Within RPBE on rescaled r²SCAN geometries, a free-standing (111) nanofilm (thickness 0.67 nm) of Ta [Im-3m, no. 229] (thickness 7 ML, temperature 300 K, current direction [1-21]) (remark: not checked against measurements; functionals differ widely on its moments) is found to have a ballistic conductance per width of 5.81 G₀/nm, a ballistic conductance per cross-sectional area of 0.667 ×10¹⁵ S/m², a ratio to the bulk's ballistic conductance per area of 0.393 and a ratio to the bulk's conductivity (at the same constant relaxation time) of 0.178.
Within RPBE on rescaled PBEsol geometries, a free-standing (111) nanofilm (thickness 0.23 nm) of Pt [Fm-3m, no. 225] (1-atomic-layer slab, [10-1] transport direction, 300 K) (remark: not checked against measurements) is found to have a ballistic conductance per width (Fermi level shifted by -0.2 eV) of 10.5 G₀/nm, a ballistic conductance per width (Fermi level shifted by -0.1 eV) of 8.54 G₀/nm, a ballistic conductance per width (Fermi level shifted by +0.1 eV) of 6.89 G₀/nm and a ballistic conductance per width (Fermi level shifted by +0.2 eV) of 6.22 G₀/nm.
Within RPBE on rescaled r²SCAN geometries, a free-standing (001) nanofilm (thickness 1.14 nm) of TaP [I4_1md, no. 109] (thickness: 8 atomic layers, surfaces: nonequivalent, top termination: Ta, temperature: 300 K, current direction: less conductive in-plane <100>) (remark: not checked against measurements; functionals differ widely on its moments) is found to have a ballistic conductance per width of 5.99 G₀/nm, a ballistic conductance per cross-sectional area of 0.404 ×10¹⁵ S/m², a ratio to the bulk's ballistic conductance per area of 8.02, a ratio to the bulk's conductivity (at the same constant relaxation time) of 5.01 and a share of the ballistic conductance in the majority spin channel of 58 %.
Within r2SCAN, a free-standing (11-20) nanofilm (thickness 0.69 nm) of Os [P6_3/mmc, no. 194] (thickness 5 ML, temperature 300 K, current direction [1-100]) (remark: not checked against measurements) is found to have a ballistic conductance per width (Fermi level shifted by -0.2 eV) of 6.62 G₀/nm, a ballistic conductance per width (Fermi level shifted by -0.1 eV) of 7.79 G₀/nm, a ballistic conductance per width (Fermi level shifted by +0.1 eV) of 8.03 G₀/nm and a ballistic conductance per width (Fermi level shifted by +0.2 eV) of 7.36 G₀/nm.